r2SCAN+rVV10, averaged at 300 K run on AgK2AsCl6 in Fm-3m finished: mean hole effective mass mh* = 0.38 m_0
r²SCAN run on NaVWO6 in Ima2 finished: total magnetic moment per atom = 0.00 Bohr magnetons per atom
r2SCAN, of the electrons alone, at long wavelengths run on scandium tantalum oxide (ScTaO4) in I4_1md finished: optical index n = 2.186, birefringence Δn = 0.079
DD-r2SCANH run on K2SiP2 in Ibam finished: offset of the lowest direct gap above the band gap computed with DD-r²SCANH = 0.55 eV
GGA-PBEsol run on molybdenum silicide (Mo3Si4) in I4/mmm, wavelength: 1550, thickness: 10 finished: optical reflectivity at a wavelength of 1550 nm = 46 %, −Re(ε)/Im(ε) at a wavelength of 1550 nm = 0.00, CIELAB lightness = 76, a* = 0.00, color coordinate b* = 3, C*ab = 3
the Bethe-Salpeter equation (on r2SCAN's bands) run on InCsTeCl6 in F-43m finished: BSE-calculated electron–hole binding energy of the lowest-lying spin-singlet exciton = 0.596 eV, first bright exciton energy above S1 = 0.000 meV, total oscillator strength of the first bright excitonic transition = 1.60 per nm³, singlet–triplet exchange splitting of the lowest exciton = 967.2 meV
r2SCAN+rVV10 run on La2BCN in I4mm finished: average volume per atom = 16.4 Å^3/atom
r²SCAN run on UTeO6 in R-3 finished: ρ = 6.60 g/cc, ΔE vs. competing phases = -14 meV per atom, E_coh per atom = 5.19 eV atom⁻¹
linear response in PBEsol run on calcium rhodium silicide (CaRh6Si4) in P-6m2 finished: electron-phonon coupling constant = 0.21
a fit to the RPA's screening (on r2SCAN's bands) run on GaPSeS3 in P1 finished: screening parameter = 1.24 Å⁻¹
r²SCAN run on Si3O4NF in Cm finished: heat of formation = -2.72 eV atom⁻¹
GGA-PBEsol run on lanthanum magnesium arsenide (LaMg2As2) in P-3m1 finished: 300 K nanowire resistivity for a square cross section 8 nm on a side = 42.4 μΩ·cm